Task: estimate the r2SCAN meta-GGA result for a regular Si-Si bond with added F near the interface of Si4O5N2 on Si(001) (1.0 Å from interface 1 on the Si side) (remark: one site in one model; not checked against measurements).
Answer: defect binding energy (positive if binding is favorable) relative to F_i placed 5.3 Å inside the Si, with the Fermi energy at the VBM of Si 1.55 eV and F binding energy referenced to an interstitial site 5.3 Å inside the Si (Fermi level at the center of the Si bandgap, positive if favorable) 1.55 eV